Relaxed structures from a DFT study of these cases:
- a large monolayer island on the (10-10) surface of Co (P63/mmc); unreconstructed
- the step along [-12-10] on the (10-10) surface of Co (P63/mmc); unreconstructed, one layer high
- the step along [0001] on the (10-10) surface of Co (P63/mmc); unreconstructed, one layer high

They can include metastable forms, forms that only their symmetry keeps from distorting, and reference structures, such as a clean host or a free molecule. Many lattices were held, and may come from another functional.

A slab (36 Co atoms, net moment 58.7 μB), relaxed in PBEsol:
36
Lattice="2.4539 0 0 1.2269 12.0706 0 0 0 24.2" pbc="T T F"
Co 1.227 10.13 6.1
Co 2.454 8.077 6.426
Co 2.454 1.95 6.773
Co 2.454 11.969 7.037
Co 2.454 5.882 7.39
Co 1.227 3.811 7.698
Co 2.454 9.751 8.107
Co 1.227 7.689 8.466
Co 1.227 1.598 8.787
Co 1.227 11.599 9.129
Co 1.227 5.507 9.47
Co 2.454 3.435 9.796
Co 1.227 9.396 10.207
Co 2.454 7.323 10.554
Co 2.454 1.226 10.88
Co 2.454 11.226 11.229
Co 2.454 5.122 11.565
Co 1.227 3.05 11.904
Co 2.454 9.021 12.296
Co 1.227 6.948 12.635
Co 1.227 0.845 12.971
Co 1.227 10.845 13.32
Co 1.227 4.747 13.646
Co 2.454 2.674 13.993
Co 1.227 8.636 14.404
Co 2.454 6.563 14.73
Co 2.454 0.472 15.071
Co 2.454 10.473 15.413
Co 2.454 4.382 15.734
Co 1.227 2.32 16.093
Co 2.454 8.259 16.502
Co 1.227 6.188 16.81
Co 1.227 0.102 17.163
Co 1.227 10.12 17.427
Co 1.227 3.994 17.774
Co 2.454 1.941 18.1

A slab (50 Co atoms, net moment 81 μB), relaxed in PBEsol:
50
Lattice="2.4539 0 0 1.2269 12.0706 0 0 0 29.8" pbc="T T F"
Co 2.454 6.653 6.213
Co 2.454 10.52 6.788
Co 1.227 8.467 7.053
Co 1.227 2.32 7.456
Co 2.454 0.279 7.741
Co 1.227 6.204 8.12
Co 2.454 4.166 8.401
Co 1.227 10.155 8.808
Co 2.454 8.072 9.14
Co 2.454 1.981 9.483
Co 2.454 11.973 9.836
Co 2.454 5.878 10.208
Co 1.227 3.806 10.504
Co 2.454 9.768 10.899
Co 1.227 7.699 11.243
Co 1.227 1.604 11.582
Co 1.227 11.597 11.932
Co 1.227 5.497 12.282
Co 2.454 3.426 12.616
Co 1.227 9.393 12.99
Co 2.454 7.322 13.337
Co 2.454 1.221 13.674
Co 2.454 11.22 14.028
Co 2.454 5.122 14.377
Co 1.227 3.048 14.713
Co 2.454 9.022 15.087
Co 1.227 6.949 15.423
Co 1.227 0.851 15.772
Co 1.227 10.85 16.126
Co 1.227 4.749 16.463
Co 2.454 2.678 16.81
Co 1.227 8.645 17.184
Co 2.454 6.574 17.518
Co 2.454 0.474 17.868
Co 2.454 10.466 18.218
Co 2.454 4.372 18.557
Co 1.227 2.302 18.901
Co 2.454 8.265 19.296
Co 1.227 6.193 19.592
Co 1.227 0.098 19.964
Co 1.227 10.09 20.317
Co 1.227 3.998 20.66
Co 2.454 1.916 20.992
Co 1.227 7.904 21.399
Co 2.454 5.867 21.68
Co 1.227 11.792 22.059
Co 2.454 9.751 22.344
Co 2.454 3.604 22.747
Co 1.227 1.551 23.012
Co 1.227 5.418 23.587

A slab (36 Co atoms, net moment 58.9 μB), relaxed in PBEsol:
36
Lattice="2.4539 0 0 1.2269 12.0706 0 0 0 24.9" pbc="T T F"
Co 1.227 8.227 6.211
Co 2.454 0.02 6.782
Co 2.454 10.04 7.048
Co 2.454 3.898 7.449
Co 1.227 1.855 7.73
Co 2.454 7.784 8.122
Co 1.227 5.748 8.394
Co 2.454 11.732 8.802
Co 1.227 9.648 9.137
Co 1.227 3.56 9.473
Co 2.454 1.482 9.824
Co 1.227 7.451 10.211
Co 2.454 5.384 10.498
Co 1.227 11.343 10.891
Co 2.454 9.271 11.242
Co 2.454 3.18 11.571
Co 1.227 1.102 11.922
Co 2.454 7.068 12.291
Co 1.227 5.003 12.609
Co 2.454 10.968 12.978
Co 1.227 8.891 13.329
Co 1.227 2.8 13.658
Co 2.454 0.727 14.009
Co 1.227 6.687 14.402
Co 2.454 4.619 14.689
Co 1.227 10.589 15.076
Co 2.454 8.51 15.427
Co 2.454 2.423 15.763
Co 1.227 0.339 16.098
Co 2.454 6.323 16.506
Co 1.227 4.287 16.778
Co 2.454 10.216 17.17
Co 1.227 8.173 17.451
Co 1.227 2.03 17.852
Co 1.227 12.051 18.118
Co 2.454 3.844 18.689

A slab (68 Co atoms, net moment 109.5 μB), relaxed in PBEsol:
68
Lattice="2.4539 0 0 1.2269 15.9847 0 0 0 29.8" pbc="T T F"
Co 2.454 8.18 6.093
Co 1.227 6.144 6.496
Co 2.454 12.1 6.606
Co 1.227 10.059 6.951
Co 1.227 0.04 7.117
Co 1.227 13.983 7.475
Co 1.227 3.991 7.56
Co 2.454 1.937 7.964
Co 1.227 7.889 8.11
Co 2.454 5.846 8.55
Co 1.227 11.827 8.633
Co 2.454 9.78 9.059
Co 1.227 15.764 9.145
Co 2.454 13.706 9.582
Co 2.454 3.707 9.655
Co 1.227 1.654 10.08
Co 2.454 7.626 10.222
Co 1.227 5.567 10.653
Co 2.454 11.553 10.739
Co 1.227 9.497 11.172
Co 2.454 15.481 11.255
Co 1.227 13.425 11.696
Co 1.227 3.414 11.769
Co 2.454 1.362 12.207
Co 1.227 7.341 12.318
Co 2.454 5.281 12.753
Co 1.227 11.274 12.837
Co 2.454 9.212 13.275
Co 1.227 15.194 13.364
Co 2.454 13.136 13.806
Co 2.454 3.129 13.884
Co 1.227 1.074 14.323
Co 2.454 7.059 14.42
Co 1.227 4.998 14.857
Co 2.454 10.986 14.943
Co 1.227 8.926 15.38
Co 2.454 14.911 15.477
Co 1.227 12.856 15.916
Co 1.227 2.849 15.994
Co 2.454 0.791 16.436
Co 1.227 6.773 16.525
Co 2.454 4.711 16.963
Co 1.227 10.704 17.047
Co 2.454 8.643 17.482
Co 1.227 14.623 17.593
Co 2.454 12.57 18.031
Co 2.454 2.56 18.104
Co 1.227 0.504 18.545
Co 2.454 6.488 18.628
Co 1.227 4.431 19.061
Co 2.454 10.418 19.147
Co 1.227 8.358 19.578
Co 2.454 14.331 19.72
Co 1.227 12.277 20.145
Co 1.227 2.279 20.218
Co 2.454 0.22 20.655
Co 1.227 6.204 20.741
Co 2.454 4.157 21.167
Co 1.227 10.139 21.25
Co 2.454 8.095 21.69
Co 1.227 14.048 21.836
Co 2.454 11.994 22.24
Co 2.454 2.002 22.325
Co 2.454 15.944 22.683
Co 2.454 5.925 22.849
Co 1.227 3.885 23.194
Co 2.454 9.841 23.304
Co 1.227 7.804 23.707

A slab (48 Co atoms, net moment 78 μB), relaxed in PBEsol:
48
Lattice="2.4539 0 0 1.2269 15.9847 0 0 0 24.5" pbc="T T F"
Co 1.227 11.821 6.074
Co 2.454 9.784 6.487
Co 1.227 15.744 6.584
Co 2.454 13.701 6.935
Co 2.454 3.685 7.097
Co 1.227 1.646 7.452
Co 2.454 7.627 7.545
Co 1.227 5.574 7.953
Co 2.454 11.525 8.094
Co 1.227 9.481 8.539
Co 2.454 15.472 8.614
Co 1.227 13.421 9.04
Co 1.227 3.421 9.13
Co 2.454 1.365 9.562
Co 1.227 7.344 9.64
Co 2.454 5.291 10.071
Co 1.227 11.265 10.208
Co 2.454 9.206 10.641
Co 1.227 15.193 10.721
Co 2.454 3.133 11.24
Co 2.454 13.134 11.156
Co 1.227 1.078 11.679
Co 2.454 7.061 11.751
Co 1.227 5.003 12.191
Co 2.454 10.982 12.309
Co 1.227 8.924 12.749
Co 2.454 14.907 12.821
Co 1.227 2.851 13.344
Co 1.227 12.852 13.26
Co 2.454 0.792 13.779
Co 1.227 6.779 13.859
Co 2.454 4.72 14.292
Co 1.227 10.694 14.429
Co 2.454 8.64 14.86
Co 1.227 14.62 14.938
Co 2.454 12.564 15.37
Co 2.454 2.563 15.46
Co 1.227 0.513 15.886
Co 2.454 6.504 15.961
Co 1.227 4.46 16.406
Co 2.454 10.411 16.547
Co 1.227 8.358 16.955
Co 2.454 14.339 17.048
Co 1.227 12.3 17.403
Co 1.227 2.283 17.565
Co 2.454 0.241 17.916
Co 1.227 6.201 18.013
Co 2.454 4.164 18.426

A slab (68 Co atoms, net moment 109.7 μB), relaxed in PBEsol:
68
Lattice="2.4539 0 0 1.2269 15.9847 0 0 0 30.3" pbc="T T F"
Co 2.454 6.263 6.188
Co 2.454 10.147 6.592
Co 1.227 8.106 6.949
Co 2.454 14.056 7.109
Co 1.227 12.021 7.466
Co 1.227 1.978 7.621
Co 1.227 15.928 7.987
Co 1.227 5.899 8.116
Co 2.454 3.874 8.479
Co 1.227 9.875 8.62
Co 2.454 7.809 9.051
Co 1.227 13.789 9.145
Co 2.454 11.735 9.579
Co 2.454 1.735 9.655
Co 2.454 15.66 10.097
Co 2.454 5.665 10.213
Co 1.227 3.605 10.595
Co 2.454 9.581 10.728
Co 1.227 7.525 11.163
Co 2.454 13.507 11.258
Co 1.227 11.452 11.686
Co 1.227 1.453 11.773
Co 1.227 15.381 12.208
Co 1.227 5.373 12.299
Co 2.454 3.321 12.72
Co 1.227 9.302 12.829
Co 2.454 7.247 13.262
Co 1.227 13.228 13.36
Co 2.454 11.174 13.792
Co 2.454 1.17 13.873
Co 2.454 15.098 14.317
Co 2.454 5.095 14.406
Co 1.227 3.04 14.83
Co 2.454 9.021 14.933
Co 1.227 6.964 15.367
Co 2.454 12.945 15.47
Co 1.227 10.889 15.894
Co 1.227 0.887 15.983
Co 1.227 14.815 16.427
Co 1.227 4.81 16.508
Co 2.454 2.757 16.94
Co 1.227 8.738 17.038
Co 2.454 6.683 17.471
Co 1.227 12.663 17.58
Co 2.454 10.612 18.001
Co 2.454 0.604 18.092
Co 2.454 14.532 18.527
Co 2.454 4.533 18.614
Co 1.227 2.477 19.042
Co 2.454 8.46 19.137
Co 1.227 6.404 19.572
Co 2.454 12.379 19.705
Co 1.227 10.319 20.087
Co 1.227 0.325 20.203
Co 1.227 14.249 20.645
Co 1.227 4.249 20.721
Co 2.454 2.196 21.155
Co 1.227 8.175 21.249
Co 2.454 6.11 21.68
Co 1.227 12.111 21.821
Co 2.454 10.086 22.184
Co 2.454 0.056 22.313
Co 2.454 14.007 22.679
Co 2.454 3.963 22.834
Co 1.227 1.929 23.191
Co 2.454 7.878 23.351
Co 1.227 5.838 23.708
Co 1.227 9.721 24.112

A slab (48 Co atoms, net moment 78.2 μB), relaxed in PBEsol:
48
Lattice="2.4539 0 0 1.2269 15.9847 0 0 0 25.1" pbc="T T F"
Co 1.227 9.886 6.249
Co 1.227 13.79 6.631
Co 2.454 11.749 6.984
Co 2.454 1.72 7.137
Co 2.454 15.668 7.496
Co 2.454 5.633 7.637
Co 1.227 3.6 8.006
Co 2.454 9.549 8.173
Co 1.227 7.522 8.511
Co 2.454 13.512 8.662
Co 1.227 11.457 9.093
Co 1.227 1.449 9.17
Co 1.227 15.377 9.607
Co 1.227 5.385 9.673
Co 2.454 3.322 10.111
Co 1.227 9.308 10.266
Co 2.454 7.254 10.629
Co 1.227 13.224 10.771
Co 2.454 11.173 11.213
Co 2.454 1.17 11.277
Co 2.454 15.096 11.719
Co 2.454 5.1 11.786
Co 1.227 3.043 12.225
Co 2.454 9.019 12.353
Co 1.227 6.966 12.747
Co 2.454 12.942 12.875
Co 1.227 10.885 13.314
Co 1.227 0.888 13.381
Co 1.227 14.815 13.823
Co 1.227 4.812 13.887
Co 2.454 2.761 14.329
Co 1.227 8.73 14.471
Co 2.454 6.676 14.834
Co 1.227 12.663 14.989
Co 2.454 10.6 15.427
Co 2.454 0.608 15.493
Co 2.454 14.535 15.93
Co 2.454 4.528 16.007
Co 1.227 2.472 16.438
Co 2.454 8.463 16.589
Co 1.227 6.436 16.927
Co 2.454 12.384 17.094
Co 1.227 10.352 17.463
Co 1.227 0.317 17.604
Co 1.227 14.265 17.963
Co 1.227 4.236 18.116
Co 2.454 2.194 18.469
Co 2.454 6.099 18.851

A slab (26 Co atoms, net moment 42.5 μB), relaxed in PBEsol:
26
Lattice="3.9607 0 0 0 4.2503 0 0 0 26.7" pbc="T T F"
Co 2.971 1.447 6.066
Co 0.99 2.804 6.066
Co 0.99 0.706 7.166
Co 2.971 3.545 7.166
Co 2.971 1.415 8.433
Co 0.99 2.835 8.433
Co 0.99 0.708 9.657
Co 2.971 3.542 9.657
Co 2.971 1.413 10.894
Co 0.99 2.837 10.894
Co 0.99 0.71 12.119
Co 2.971 3.541 12.119
Co 2.971 1.414 13.35
Co 0.99 2.836 13.35
Co 0.99 0.71 14.581
Co 2.971 3.541 14.581
Co 2.971 1.413 15.806
Co 0.99 2.837 15.806
Co 0.99 0.708 17.043
Co 2.971 3.542 17.043
Co 2.971 1.415 18.267
Co 0.99 2.835 18.267
Co 0.99 0.706 19.534
Co 2.971 3.545 19.534
Co 2.971 1.447 20.634
Co 0.99 2.804 20.634

A slab (18 Co atoms, net moment 29.7 μB), relaxed in PBEsol:
18
Lattice="3.9607 0 0 0 4.2503 0 0 0 21.8" pbc="T T F"
Co 2.971 1.448 6.072
Co 0.99 2.802 6.072
Co 0.99 0.706 7.17
Co 2.971 3.545 7.17
Co 2.971 1.414 8.44
Co 0.99 2.837 8.44
Co 0.99 0.709 9.669
Co 2.971 3.541 9.669
Co 2.971 1.408 10.9
Co 0.99 2.842 10.9
Co 0.99 0.709 12.131
Co 2.971 3.541 12.131
Co 2.971 1.414 13.36
Co 0.99 2.837 13.36
Co 0.99 0.706 14.63
Co 2.971 3.545 14.63
Co 2.971 1.448 15.728
Co 0.99 2.802 15.728

A slab (26 Co atoms, net moment 42.4 μB), relaxed in PBEsol:
26
Lattice="3.9607 0 0 0 4.2503 0 0 0 28" pbc="T T F"
Co 0.99 1.741 6.236
Co 2.971 2.48 7.256
Co 0.99 3.91 7.255
Co 2.971 0.351 8.405
Co 0.99 1.766 8.525
Co 2.971 2.477 9.707
Co 0.99 3.899 9.692
Co 2.971 0.354 10.908
Co 0.99 1.771 10.95
Co 2.971 2.481 12.157
Co 0.99 3.898 12.155
Co 2.971 0.353 13.383
Co 0.99 1.773 13.39
Co 2.971 2.477 14.61
Co 0.99 3.898 14.617
Co 2.971 0.352 15.845
Co 0.99 1.77 15.843
Co 2.971 2.48 17.05
Co 0.99 3.896 17.092
Co 2.971 0.351 18.308
Co 0.99 1.773 18.293
Co 2.971 2.484 19.475
Co 0.99 3.899 19.595
Co 2.971 0.341 20.745
Co 0.99 1.77 20.744
Co 2.971 2.51 21.764

A slab (18 Co atoms, net moment 29.7 μB), relaxed in PBEsol:
18
Lattice="3.9607 0 0 0 4.2503 0 0 0 23" pbc="T T F"
Co 0.99 1.737 6.186
Co 2.971 2.479 7.205
Co 0.99 3.909 7.209
Co 2.971 0.349 8.362
Co 0.99 1.767 8.475
Co 2.971 2.474 9.66
Co 0.99 3.901 9.654
Co 2.971 0.352 10.87
Co 0.99 1.77 10.902
Co 2.971 2.48 12.098
Co 0.99 3.898 12.13
Co 2.971 0.349 13.346
Co 0.99 1.776 13.34
Co 2.971 2.483 14.525
Co 0.99 3.901 14.638
Co 2.971 0.342 15.791
Co 0.99 1.772 15.795
Co 2.971 2.513 16.814

A slab (42 Co atoms, net moment 68.5 μB), relaxed in PBEsol:
42
Lattice="3.9607 0 0 0 6.4924 0 0 0 28.3" pbc="T T F"
Co 0.99 0.201 6.091
Co 2.971 5.38 6.331
Co 0.99 2.551 6.823
Co 2.971 1.179 7.045
Co 0.99 4.861 7.552
Co 2.971 3.469 7.81
Co 0.99 0.703 8.395
Co 2.971 5.808 8.651
Co 0.99 3.01 9.182
Co 2.971 1.628 9.464
Co 0.99 5.338 9.991
Co 2.971 3.943 10.248
Co 0.99 1.16 10.805
Co 2.971 6.263 11.076
Co 0.99 3.487 11.598
Co 2.971 2.09 11.872
Co 0.99 5.795 12.409
Co 2.971 4.403 12.673
Co 0.99 1.627 13.208
Co 2.971 0.231 13.484
Co 0.99 3.943 14.014
Co 2.971 2.549 14.286
Co 0.99 6.262 14.816
Co 2.971 4.865 15.092
Co 0.99 2.09 15.627
Co 2.971 0.697 15.891
Co 0.99 4.402 16.428
Co 2.971 3.006 16.702
Co 0.99 0.23 17.224
Co 2.971 5.332 17.495
Co 0.99 2.549 18.052
Co 2.971 1.155 18.309
Co 0.99 4.864 18.836
Co 2.971 3.482 19.118
Co 0.99 0.685 19.649
Co 2.971 5.789 19.905
Co 0.99 3.024 20.49
Co 2.971 1.631 20.748
Co 0.99 5.313 21.255
Co 2.971 3.942 21.477
Co 0.99 1.112 21.969
Co 2.971 6.292 22.209

A slab (30 Co atoms, net moment 49.3 μB), relaxed in PBEsol:
30
Lattice="3.9607 0 0 0 6.4924 0 0 0 23.5" pbc="T T F"
Co 0.99 0.658 6.111
Co 2.971 5.838 6.35
Co 0.99 3.011 6.843
Co 2.971 1.639 7.059
Co 0.99 5.322 7.572
Co 2.971 3.928 7.826
Co 0.99 1.169 8.416
Co 2.971 6.266 8.67
Co 0.99 3.475 9.199
Co 2.971 2.089 9.483
Co 0.99 5.798 10.009
Co 2.971 4.404 10.267
Co 0.99 1.627 10.825
Co 2.971 0.234 11.085
Co 0.99 3.942 11.613
Co 2.971 2.55 11.887
Co 0.99 6.258 12.415
Co 2.971 4.865 12.675
Co 0.99 2.089 13.233
Co 2.971 0.695 13.491
Co 0.99 4.403 14.017
Co 2.971 3.017 14.301
Co 0.99 0.226 14.83
Co 2.971 5.324 15.084
Co 0.99 2.565 15.674
Co 2.971 1.17 15.928
Co 0.99 4.853 16.441
Co 2.971 3.481 16.657
Co 0.99 0.654 17.15
Co 2.971 5.834 17.389

A slab (42 Co atoms, net moment 68.4 μB), relaxed in PBEsol:
42
Lattice="3.9607 0 0 0 6.4924 0 0 0 29.1" pbc="T T F"
Co 0.99 5.545 6.188
Co 0.99 1.384 6.886
Co 2.971 6.481 7.059
Co 0.99 3.711 7.576
Co 2.971 2.315 7.831
Co 0.99 6.03 8.433
Co 2.971 4.607 8.593
Co 0.99 1.849 9.208
Co 2.971 0.455 9.462
Co 0.99 4.169 9.985
Co 2.971 2.774 10.255
Co 0.99 0.001 10.813
Co 2.971 5.092 11.057
Co 0.99 2.323 11.612
Co 2.971 0.93 11.871
Co 0.99 4.635 12.408
Co 2.971 3.245 12.678
Co 0.99 0.469 13.213
Co 2.971 5.566 13.471
Co 0.99 2.78 14.017
Co 2.971 1.389 14.288
Co 0.99 5.104 14.812
Co 2.971 3.712 15.083
Co 0.99 0.927 15.629
Co 2.971 6.024 15.887
Co 0.99 3.247 16.422
Co 2.971 1.857 16.692
Co 0.99 5.562 17.229
Co 2.971 4.17 17.488
Co 0.99 1.4 18.043
Co 2.971 -0.001 18.287
Co 0.99 3.718 18.845
Co 2.971 2.323 19.115
Co 0.99 6.037 19.638
Co 2.971 4.644 19.892
Co 0.99 1.885 20.507
Co 2.971 0.463 20.667
Co 0.99 4.177 21.269
Co 2.971 2.782 21.524
Co 0.99 0.011 22.041
Co 2.971 5.108 22.214
Co 2.971 0.948 22.912
